DFT (r2SCAN) gives Sn_V in V₄AlSe₈ in F4̄3m (1/8 substitution) an average of the 9 shortest interatomic distances from the doping site of 2.964 Å.
DFT (r2SCAN) predicts that Sn_As in NaCdAs in Pnma (12.5% Sn substitution) has an average of the 9 shortest interatomic distances from the doping site of 3.066 Å and a per-atom volume change ΔV/V0 of 2.226 %.
DFT (r2SCAN) gives Ca_Ba (9-fold site) in Ba₃Hf₂O₇ in I4/mmm (1/6 substitution) (remark: doubtful: the result may have an error that comes from the set-up or the analysis) an average of the 9 shortest interatomic distances from the doping site of 2.765 Å.
DFT (r2SCAN) predicts that Cd_Al (next to 6 Ca and 3 Mg) in CaMgAl in P6̄2m (1/9 substitution) has an average of the 9 shortest interatomic distances from the doping site of 3.193 Å and a per-atom volume change ΔV/V0 of 1.172 %.
DFT (r2SCAN) predicts that Cd_Au (9-fold site) in SrAu₄Zn₆ in P6̄m2 (8.33% Cd substitution) has an average of the 9 shortest interatomic distances from the doping site of 2.733 Å and a per-atom volume change ΔV/V0 of 0.986 %.
DFT (PBEsol) predicts that Mg_Ge (site 1 of 2) in Fe2P-type Pt₂Ge (16.7% Mg substitution) has an average of the 9 shortest interatomic distances from the doping site of 2.607 Å and a per-atom volume change ΔV/V0 of 0.573 %.